First-principles data

expulsion of COF2 from F3Si–OCF3 | CCSD(T) (PySCF, basis: def2-TZVPD, threshold: 0.0001) | reaction energy: -0.179 eV
expulsion of CO2 from F2(HO)Si–OCOF | B3LYP-D4 (Psi4) | reaction energy: -1.017 eV
HF attack at the (HO)2Si site of the fluorine-terminated Si2O2 ring | CCSD(T) (PySCF, jul-cc-pV(D+d)Z) | reaction energy: -1.654 eV
the reaction of HF with (HO)3Si-OSi(OH)3 | MP2 (PySCF) | reaction energy: -0.032 eV